1. nitrogen dangling bond with three Ga neighbours plus an added H atom, near the interface of a HfO2 on GaN(0001) stack, 1.2 Å into the GaN from interface 2, the N face, (000-1), of GaN against HfO2: HISS (remark: one site in one model; shallow levels aren't counted; a lower structure may be missing) stable charge state for EF from EV to EC in GaN 0.00 e